Computed values

Crystal, Space group, System, Method, Remark, Result
"tetragonal (P42/nmc) Hf0.5Zr0.5O2 with La on 3.12% of the cation sites, Al on 3.12% of the cation sites and compensating vacancies on 1.56% of the O sites", -, "stress-free, one quasi-random Hf15Zr15LaAlO63 cell", r2SCAN+rVV10, "the tetragonal cell is distorted, and is tetragonal only on average", calculated density 8.131 g/cm3
wurtzite-type AlN with calcium substituted on 8.33% and zirconium on 8.33% of the cation sites, -, "(0001) film, -3% epitaxial strain, one Al40Ca4Zr4N48 SQS supercell", r2SCAN+rVV10, -, calculated density 3.641 g/cm3; effective polar-mode frequency perpendicular to the c-axis 639 cm-1; effective polar phonon frequency for E ∥ c 573 cm-1
HfO2:Sm (18.8 cat%) in the monoclinic P21/c phase with compensating V_O on 4.69% of sites, -, "no applied stress, one SQS realization with cell contents Hf26Sm6O61", r2SCAN+rVV10, -, calculated density 9.462 g/cm3; effective infrared-active mode frequency 326 cm-1
HfO2:Cd (6.25 cat%) in the monoclinic P21/c phase with compensating V_O on 3.12% of sites, -, "no applied stress, one SQS realization with cell contents Hf30Cd2O62", r2SCAN+rVV10, -, calculated density 9.870 g/cm3; effective infrared-active mode frequency 340 cm-1
polar Pca2₁ phase of Hf0.5Zr0.5O2 with 6.25 cat.% Ce, -, "(001) film, -3% epitaxial strain, one Hf15Zr15Ce2O64 SQS supercell", r2SCAN+rVV10, -, calculated density 8.498 g/cm3; effective infrared-active mode frequency 325 cm-1
"monoclinic Hf0.5Zr0.5O2 (P21/c) alloyed with Al and W at 12.5% and 6.25% of the metal sites, respectively", -, "no applied stress, one SQS realization with cell contents Hf13Zr13Al4W2O64", r2SCAN+rVV10, -, calculated density 7.659 g/cm3; effective infrared-active mode frequency 327 cm-1
solid Zn(tmeda)ICl, -, "molecular crystal in the C2/c structure, primitive cell of 4 formula units", rev-vdW-DF2, -, calculated density 1.962 g/cm3; lattice constant along the unique axis 7.229 angstrom
solid Cu(O2CtBu), -, "chain structure, space group P-1, 10 formula units per primitive cell", rev-vdW-DF2, -, calculated density 1.680 g/cm3
"P42/nmc-phase Hf0.5Zr0.5O2 whose cation sites are 9.38% Mn and whose O sites are 4.69% vacant, the vacancies compensating the dopant", -, "no applied stress, one SQS realization with cell contents Zr15Hf14Mn3O61", r2SCAN+rVV10, "the tetragonal cell is distorted, and is tetragonal only on average", calculated density 7.842 g/cm3; effective infrared-active mode frequency 249 cm-1
CaSi2, "R-3m, No. 166", "randomly distributed Ca vacancies, concentration 18% on the calcium sublattice, 6.1 per 100 sites overall", PBEsol, -, theoretical density 2.32 g/cm3; volumetric strain with respect to the ideal crystal with an equal number of sites (error bar of at least 0.5 percentage points) -0.6 %
solid Pr(C2H12B2N)3 (C2H12B2N has SMILES [BH3-][N+]([BH3-])(C)C), -, "chain structure, P21/c, Z = 4 (primitive cell)", rev-vdW-DF2, -, calculated density 1.254 g/cm3; lattice constant along the unique axis 10.777 angstrom
CoAl, Pm-3m, "randomly placed interstitial O atoms, 2.8 per 100 lattice sites", PBEsol, the interstitials may not be on their most stable site, theoretical density 6.25 g/cm3; volumetric strain with respect to the ideal crystal with an equal number of sites (error bar of at least 0.5 percentage points) 2.8 %
"P42/nmc-phase ZrO2 whose cation sites are 3.12% Mg and whose O sites are 1.56% vacant, the vacancies compensating the dopant", -, "in-plane lattice fixed to the polar phase's (111) plane at +1% biaxial strain, most stable orientation of this phase, one Zr31MgO63 special quasirandom structure", r2SCAN+rVV10, -, calculated density 5.918 g/cm3; effective infrared-active mode frequency 201 cm-1
"La-doped t-Hf0.5Zr0.5O2 (P42/nmc) with 6.25% cation substitution, 1.56% charge-compensating and 1.56% uncompensated O vacancies per O site", -, "no applied stress, one SQS realization with cell contents Hf15Zr15La2O62", r2SCAN+rVV10, "the tetragonal cell is distorted, and is tetragonal only on average", calculated density 8.129 g/cm3
HfO2 with the monoclinic P21/c structure and 6.25% cationic substitution by Sn, -, "in-plane lattice fixed to the polar phase's (111) plane at 0% biaxial strain, most stable orientation of this phase, one Hf30Sn2O64 special quasirandom structure", r2SCAN+rVV10, the monoclinic phase is strongly distorted, calculated density 9.834 g/cm3; effective infrared-active mode frequency 276 cm-1
HfO2 with the monoclinic P21/c structure and 18.8% cationic substitution by Sn, -, "no applied stress, one SQS realization with cell contents Hf26Sn6O64", r2SCAN+rVV10, -, calculated density 9.604 g/cm3; effective infrared-active mode frequency 331 cm-1
solid Zn(C13H30N3S)2 (C13H30N3S has SMILES CC(C)(C)N=S(C)(=NC(C)(C)C)[N-]C(C)(C)C), -, "molecular solid, space group C2/c, 2 f.u. per primitive cell, ordered approximation to the disordered crystal", rev-vdW-DF2, -, calculated density 1.217 g/cm3; lattice constant along the unique axis 8.728 angstrom
"columnar-ordered In-substituted wurtzite AlN (In on 25% of cation sites, filled columns parallel to the c axis)", -, "supercell of Al36In12N48, σij = 0 for all components", r2SCAN+rVV10, -, calculated density 4.549 g/cm3; effective polar-mode frequency perpendicular to the c-axis 609 cm-1; effective polar phonon frequency for E ∥ c 559 cm-1
HfO2:Ba (3.12 cat%) in the monoclinic P21/c phase with compensating V_O on 1.56% of sites, -, "in-plane lattice fixed to the polar phase's (001) plane at +2% biaxial strain, most stable orientation of this phase, one Hf31BaO63 special quasirandom structure", r2SCAN+rVV10, -, calculated density 9.995 g/cm3; effective infrared-active mode frequency 338 cm-1
"P42/nmc-phase HfO2 whose cation sites are 12.5% Al and whose O sites are 3.12% vacant, the vacancies compensating the dopant", -, "in-plane lattice fixed to the polar phase's (001) plane at +2% biaxial strain, most stable orientation of this phase, one Hf28Al4O62 special quasirandom structure", r2SCAN+rVV10, "the tetragonal cell is distorted, and is tetragonal only on average", calculated density 9.398 g/cm3; effective infrared-active mode frequency 263 cm-1
Sc80Al20 in the amorphous state, -, quenched from the melt, PBEsol, a learned potential made the glass, mass per unit volume 3.09 g/cm3
"baddeleyite-type (P21/c) ZrO2 with Ca substituting 3.12% of the cations, dopant-compensating vacancies on 1.56% of the O sites and additional uncompensated vacancies on 1.56% of the O sites", -, "no applied stress, one SQS realization with cell contents Zr31CaO62", r2SCAN+rVV10, -, calculated density 5.699 g/cm3; effective infrared-active mode frequency 348 cm-1
wurtzite-type AlN with lithium substituted on 16.7% and vanadium on 16.7% of the cation sites, -, "no applied stress, one SQS realization with cell contents Al32Li8V8N48", r2SCAN+rVV10, only r2SCAN+rVV10 found the lowest electronic state, calculated density 3.257 g/cm3
monoclinic (P21/c) HfO2, -, "clamped to the polar phase's (111) plane at -1% biaxial strain, in its own lowest orientation", r2SCAN+rVV10, the monoclinic phase is strongly distorted, calculated density 10.119 g/cm3; effective infrared-active mode frequency 303 cm-1